Computed values

Q: What does r²SCAN+rVV10 give for amorphous In35Sn35Ge30 oxide (remark: a learned potential made the glass; this method failed its lab check; its conductivities tend to be low)?
A: The thermal conductivity (Allen-Feldman, 600 K) is 0.822 W/m-K.

Task: estimate the DFT (r2SCAN) result for amorphous SnO2-Ga2O3-In2O3 (19.5 mol% Ga2O3 and 10.4 mol% In2O3, balance SnO2) (remark: a learned potential made the glass).
Answer: DC dielectric constant 13.950